We ran GGA-PBEsol on an isolated Cu adatom at an Bi-alloyed close-packed step edge on Cu(100) (Bi in alternate edge sites) (remark: the same calculation in r2SCAN+rVV10 missed its lab check on metal adatoms; the adatom is metastable, as it's lower once it enters or rearranges the surface; the added element's arrangement is assumed) and found that its step-foot adsorption energy, E_ads = E(slab+atom) − E(slab) − E(atom) is -3.720 eV.

When a single adatom of Rh at a step of type A (square microfacet) on Ru(0001) is calculated with r²SCAN+rVV10 (remark: this method missed its lab check on metal adatoms; the slab's magnetism may be an artefact), the step-foot adsorption energy, E_ads = E(slab+atom) − E(slab) − E(atom) is -6.024 eV.